Computed values

α-cristobalite SiO2(101) with 4.9 single silanols per nm², band of the antisymmetric C-H stretch of CH3 bonded to O (4 modes per cell) at the reacting site after the step O-Hf(OMe)3* + H2O → O-Hf(OH)(OMe)2* + MeOH (earlier: Hf(OMe)4 monomer binds at O-H and loses OMe as MeOH), 1.6 nm² cell
functional: r²SCAN+rVV10
remark: such values missed their lab check in r2SCAN+rVV10; the product may have lower forms
intensity-weighted mean harmonic frequency: 3059 1/cm
ν_anh (Morse estimate): 2927 1/cm
harmonic wavenumber ν̃ of the deuterated analogue (D instead of H): 2270 1/cm

Mg at the Σ5 (210)[001] symmetric tilt grain boundary in fcc Al, one solute atom per 0.89 nm²
functional: RPBE
remark: only its sign in r2SCAN was checked against measurements
Δ(2γ_int) per solute atom in the Rice-Wang model, solute at its most stable site on either fracture surface (negative = embrittling): 0.02 eV

amorphous In-Ga-Zn-O (In:Ga:Zn = 2:1:3), O atom (neighbours Zn at 1.89 Å (which has 3 O), Ga at 1.90 Å (5 O), In at 2.12 Å (6 O)), quenched structure 7, no defects, broadening of 1 eV, energy axis shifted so the ZnO peak matches experiment
functional: LAK with a full core hole on r²SCAN geometries
remark: not checked against measurements; a learned potential made the glass
oxygen K-edge photoabsorption cross section at peak 1 of 4: 1.10 Mb
oxygen K-edge photoabsorption cross section at peak 2 of 4: 0.63 Mb
σ_peak (O K-edge XAS, peak 3 of 4): 0.78 Mb
maximum cross-section of the 4th of 4 peaks in the O K-edge absorption spectrum: 0.37 Mb

amorphous In-Ga-Zn oxide (In:Ga:Zn = 4:1:1), O atom (bonded to 3 In; 2.99 Å from the defect) at interstitial H (charge -1; as H on metal; nearest metals Ga at 1.6 Å, In at 2.8 Å, In at 3.1 Å, In at 3.3 Å and Ga at 3.3 Å)
functional: LAK on r²SCAN geometries
remark: such values missed their lab check; a learned potential made the glass; usually not the lowest form at this charge
¹⁷O C_Q: 5.76 MHz

SiH2I2* ⟶ SiHI2* + H* on a 3.4 nm⁻² EtCp-precovered, Si-terminated CoSi2(111) surface, surface cell area 1.49 nm²
functional: harmonic transition-state theory on r²SCAN+rVV10//rev-vdW-DF2
remark: the same calculation in rev-vdW-DF2 missed its lab check on clean surfaces' barriers; the layer has a lower arrangement that the search missed; the barrier may be too low, as DFT didn't follow the whole path
log10 of the forward rate coefficient in s⁻¹ at 200 °C: -6.2
log10 of the forward rate coefficient in s⁻¹ at 300 °C: -2.9
log10 of the forward rate coefficient in s⁻¹ at 400 °C: -0.5
log₁₀ of the reaction probability per gas-surface collision at 300 °C, without blocking by the layer: -15.9

4H-SiC(000-1) (top C atoms each bonded to one H) after replacing 9.2 H/nm² with I, 0.98 nm² surface cell
functional: r²SCAN+rVV10
remark: from a provisional projection; on the hexagonally stacked one of this polytype's two terraces; this coverage is unstable against its neighbours, or a lower structure was missed
average I–C ICOHP of added I bonded to 1 C: -4.35 eV
average I–C ICOBI of added I atoms coordinated to 1 C: 0.87

reaction Ru(dmpd)2* → Ru(dmpd)* + dmpd* on Ru(0001) precovered with 7.5 NH per nm², 1.59 nm² cell, dmpd: 2,4-dimethylpentadienyl
functional: r²SCAN+rVV10//rev-vdW-DF2
remark: the same calculation in rev-vdW-DF2 missed its lab check on clean surfaces' barriers; the layer has a lower arrangement that the search missed; the saddle has no imaginary mode on a rigid slab; the saddle is mainly another motion than the bond's breaking
E_TS − E_IS, with the adsorbed reactant as initial state: 1.56 eV
transition-state energy relative to the gas-phase reactant: 1.02 eV

cubic In2O3, H_i-O_i, spin magnetic moments of 1 and 0 μB in charge states 0 and -1, respectively
functional: HISS
remark: one charge is never the lowest (negative U); such values missed their lab check
vertical photoionization energy for electron emission from charge state -1: 2.87 eV

a-InGaZnO4, reaction In-O + NH3 → In-NH2 + H-O of one molecule with one In-O bond, at one 2.27 Å bond picked for a low product, with the attacked In bonded to 5 O, and the leaving O to 1 Ga, 2 Zn and 1 In at angles of 90°, 95° and 118° to the bond
functional: r²SCAN+rVV10
remark: barely checked against measurements; a learned potential made the glass; other bonds change too; probably about 0.2 eV too low, to judge by coupled cluster on molecules; the search is unsure in glasses with a metal; the attacked bond doesn't fully break; includes a lasting rearrangement of the glass
energy of the activated complex relative to the free gas and the bare glass: 1.68 eV

amorphous In-Ga-O with In:Ga = 1:2, O atom (neighbours Ga at 1.86 Å (which has 4 O), Ga at 1.98 Å (4 O), In at 2.14 Å (6 O); 3.08 Å from the defect) at an O vacancy holding one H (charge 0; as H on metal; the missing O was bonded to 1 In and 2 Ga; nearest metals Ga at 1.7 Å, Ga at 1.9 Å, Ga at 3.0 Å, Ga at 3.2 Å and In at 3.3 Å)
functional: HSE06 on r²SCAN geometries
remark: a learned potential made the glass; it may ionize in a larger cell; this form is never the stable one in HSE06
s-projected atomic spin population (PAW sphere): 0.010 electrons
α minus β p-electron population in the atom's PAW sphere: 0.071 electrons

wurtzite AlN (space group P63mc), C on N's site next to Ga on Al's site, charge +1, spin 1, about C1 symmetry, nucleus: N with 4 Al at 1.85 to 1.93 Å, 3.14 Å from the atom with the most spin
functional: DFT-HSE06
isotropic hyperfine parameter A_iso of ¹⁴N: 1.99 MHz
axial part b of the ¹⁴N hyperfine interaction (A∥ = a_iso + 2b): 1.67 MHz
¹⁴N quadrupole coupling constant e²qQ/h: 0.44 MHz
EFG asymmetry parameter η: 0.41
spin-up minus spin-down electron count in the atom's Voronoi cell: 0.057 electrons
s-projected spin magnetization within the atom's PAW sphere: 0.002 electrons

α-Al2O3 (space group R-3c), Hf on Al's site next to Zn on Al's site, charge -1, spin 1/2, about C1 symmetry, nucleus: Al with 6 O at 1.85 to 2.00 Å, 3.52 Å from the atom with the most spin
functional: DFT-HSE06
remark: the isotropic part lacks core polarization
²⁷Al isotropic hyperfine coupling constant: 25.1 MHz
²⁷Al anisotropic hyperfine constant b (A∥ = a + 2b): 1.37 MHz

bare InP(110), surface P atom (bonded to 3 In, and to Hf of the adsorbate; 0.1 Å below the adsorbate-free surface's top heavy atom) beside intact adsorbed Hf(NMe2)4, coverage 0.68 per nm²
functional: PBEsol ΔSCF on r²SCAN+rVV10 geometries
remark: its lab check passed, but had no case like this
P 2p3/2 binding energy (referenced to the vacuum level of the adsorbate-free surface, calibrated to one measured line): 133.13 eV
ΔBE(P 2p3/2) vs. the substrate peak: -0.38 eV

Si (space group Fd-3m, No. 227), Ge interstitial at the perfect screw (0°) dislocation, Burgers vector 1/2⟨110⟩, line along ⟨110⟩, core structure: glide set, reconstructed with a double period, one defect per 15.4 Å of line
functional: HSE06 on r²SCAN geometries
remark: not checked against measurements
most stable charge state at the dislocation core with the Fermi level at mid-gap: 0.00 e
lowest-formation-energy charge state in the bulk crystal, E_F at midgap: 2 e
core-site defect level (0/-1) above bulk E_v: 0.81 eV
+2/0 charge-state transition energy in the bulk crystal, away from the dislocation, referenced to the bulk valence band edge: 0.63 eV

aminated monoclinic HfO2(001), with 3.8 bridging NH2 and 3.8 bridging OH per nm², then modified (added HCl: 1.9 per nm²), recoil ejection of HfCl from the surface, kick along the outward normal to the group HfCl as a whole with ligands that it shared with its neighbours, which has 6 Hf-O and 1 Cl-Hf bonds to the surface and whose Hf lies 3.18 Å below the highest atom, 1.06 nm² cell at 0 K
functional: r²SCAN molecular dynamics
remark: not checked against measurements
estimated residual outward kinetic energy of HfClO(OH) after escape, for a recoil energy of 31.5 eV: 12.34 eV

gaseous Zn(dmae), name: (2-dimethylaminoethoxo)zinc
functional: binary-encounter-Bethe (BEB) theory on G0W0 levels//ωB97X-D3(BJ)
remark: not checked against measurements
total cross section for ionization by electron impact at 50 eV: 16.8 Å²
total cross section for ionization by electron impact at 70 eV: 18.2 Å²
total cross section for ionization by electron impact at 100 eV: 18.1 Å²
total cross section for ionization by electron impact at 200 eV: 15.2 Å²
total cross section for ionization by electron impact at 500 eV: 9.53 Å²
total cross section for ionization by electron impact at 1000 eV: 5.98 Å²

amorphous In-Ga-O with In:Ga = 2:1, O atom (bonded to 2 In and 1 Ga; 3.24 Å from the defect) at an O vacancy (charge +2; the missing O was bonded to 1 In and 2 Ga; nearest metals Ga at 2.1 Å, Ga at 2.2 Å, In at 2.3 Å, Ga at 3.2 Å and In at 3.5 Å)
functional: HSE06 on r²SCAN geometries
remark: such values missed their lab check; a learned potential made the glass
¹⁷O C_Q: 5.29 MHz

dissociation of adsorbed NiCl2 into adsorbed NiCl and Cl on Ni/Si-terminated NiSi(111) with 7.8 preadsorbed Ni atoms per nm², surface cell area 1.16 nm²
functional: RPBE//rev-vdW-DF2
remark: the barrier may be too high, as the path starts above the reactants' lowest state; the saddle has no imaginary mode on a rigid slab
reverse barrier height, E_b,rev, from products at infinite separation on the surface: 0.56 eV
transition-state energy relative to the gas-phase reactant: -3.02 eV

Ga-doped tetragonal PbTiO3 (Ga on the Ti site at a head-to-tail 90° (101) domain wall), DW area 89 Å² per defect, defect charge state -1, frac. coords. (0.5, 0.5, 0.5) in the nonpolar parent cell
functional: r²SCAN+rVV10
remark: not checked against measurements; the periodic cell distorts the wall's potential step; uncorrected for its images' field, which can attract the wall; a lower bound
highest overall energy barrier for domain-wall motion past the defect in the easier direction: 0.123 eV
overall energy barrier for the domain wall to pass the defect, harder direction: 0.124 eV

gas-phase ligand exchange between HfF4 and SiCl(CH3)3 to form HfClF3 and SiF(CH3)3
functional: PW6B95-D3(BJ)//ωB97X-D3(BJ)
remark: not checked against measurements
H(TS) − H(separated reactants) at 298 K on the singlet (S = 0) surface: 29.0 kJ/mol

the reaction Mo(PhEt)2* → Mo(PhEt)* + PhEt* on Mo(110) precovered with 4.6 NH per nm², 1.75 nm² cell, PhEt: ethylbenzene
functional: harmonic transition-state theory on rev-vdW-DF2
remark: this method missed its lab check on clean surfaces' barriers; the path may rise further; only an estimate, as no saddle converged; may be too fast, as any rise to the separated fragments isn't counted
log10 of the forward rate coefficient in s⁻¹ at 200 °C: 0.4
log10 of the forward rate coefficient in s⁻¹ at 300 °C: 2.5
log10 of the forward rate coefficient in s⁻¹ at 400 °C: 4.0

Ta(CH3)Cl2* + NH3* formation from Ta(CH3)(NH3)Cl2* on the (10-11) plane of ε-TaN with a terminating N layer
functional: rev-vdW-DF2
remark: this method puts whole depositions too far uphill
energy change of the surface reaction, each species adsorbed on its own: -0.54 eV

gallium aluminum antimonide (GaAlSb2) (space group P-4m2, No. 115), point defect Mo_Ga, ordered alloy, under the most favorable growth conditions for the defect, Δμ_Mo = -0.18 eV and Δμ_Ga = -0.41 eV relative to the elemental phases
functional: r²SCAN+rVV10 with HSE06 band edges
remark: not checked against measurements
formation energy at the VBM for charge state +1: 2.23 eV
formation energy at the VBM for charge state 0: 2.88 eV
formation energy at the VBM for charge state -1: 3.96 eV
defect formation energy with E_F halfway between the VBM and CBM: 2.78 eV

m-ZrO2, Ga_Zr-Si_Zr, charge 0, spin 1/2, about C1 symmetry, nucleus: Ga with 6 O at 1.92 to 2.10 Å, part of the defect, 4.93 Å from the atom with the most spin
functional: r²SCAN on HSE06 geometries
remark: a lower, rearranged state exists
⁶⁹Ga quadrupolar coupling constant C_Q: 20.1 MHz
spin-up minus spin-down electron count in the atom's Voronoi cell: 0.000 electrons